Calculated properties

compound & space group & method & result \\
\hline
AgCuF$_6$ & P312 & r2SCAN & reflectance at 589 nm 39.96 %; refractive index at 589 nm 1.846; extinction coefficient at 589 nm 2.049; refractive index at 193 nm 0.784; extinction coefficient at 193 nm 0.190 \\
YTiNbIr$_2$ & I$\bar{4}$m2 & PET-OMAD-S (machine-learned potential) & energy of formation -0.63 eV/atom \\